Calculated properties

Calculations on CH₃OH* → CH₃O* + H* on Ir(111) with 2.5 Me-amd per nm² (1.61 nm² cell, Me-amd: N,N'-dimethylacetamidinate) with optB88-vdW//rev-vdW-DF2 (remark: the same calculation in rev-vdW-DF2 missed its lab check on clean surfaces' barriers; any barrier to entering the layer is left out) yield an apparent activation energy relative to the gas-phase reactant of -0.07 eV.

Calculations on SiH(CH₃)₃* → SiH(CH₃)₂* + CH₃* on Ru(0001) with 5.9 CH₃/nm² preadsorbed (A = 1.02 nm²) with optB88-vdW//rev-vdW-DF2 (remark: the same calculation in rev-vdW-DF2 missed its lab check on clean surfaces' barriers; any barrier to entering the layer is left out; only an estimate, as no saddle converged) yield an apparent activation energy relative to the gas-phase reactant of -0.02 eV.